compound & symmetry & case & method & remark & result \\
\hline
W3NbSe7Te & No. 156 & -1.5% uniaxial strain parallel to [1-100] & rVV10 & - & D(E) averaged from about 0.4 eV below to about 0.4 eV above EF 0.287 states/eV per atom; strain energy Es 1.806 meV atom⁻¹; applied uniaxial stress (σ > 0 for tension) -1.645 GPa \\
Sn2NbS2Se4 & No. 156 & (0001) biaxial strain, ε = -2.4% & SCAN+rVV10 & - & D(E) averaged from about 0.2 eV below to about 0.2 eV above EF 0.506 states/eV per atom; strain energy Es 14.15 meV atom⁻¹; mean biaxial stress (tension positive) -4.098 GPa \\
AlGa5B2N8 & No. 156 & 6 GPa & DFT-PBEsol & - & harmonic mean of the directional hole effective masses 0.663 m₀ \\
Al8Ru2Ni3Rh3 & No. 123 & - & DFT-HSE06 & - & V/N 12.6 Å³/atom \\
TiPtNi2Si4 & Pm & -1% uniaxial strain along [001] & DFT-r2SCAN & - & D(E) averaged from about 0.2 eV below to about 0.2 eV above EF 0.503 states/eV per atom; strain energy Es 0.598 meV atom⁻¹; applied uniaxial stress (σ > 0 for tension) -1.321 GPa \\
C16H8F6O6S2 & No. 2 & 0.5 GPa & HSE06+D3 & - & calculated direct band gap 2.681 eV \\
InBi (indium monobismuthide) & No. 129 & +1% uniaxial strain parallel to [110] & r2SCAN-L & doubtful: the k-mesh, or the interpolation on it, may be too coarse & D(E) averaged from about 0.2 eV below to about 0.2 eV above EF 0.274 states/eV per atom; average Fermi velocity 6.009 10⁵ m/s \\
PtTa2S4Se2 & C2/m & - & r2SCAN+D3(BJ) & - & smallest first-neighbour distance of sulfur 2.324 Å; maximum first-shell S–neighbour separation r_max 2.598 Å \\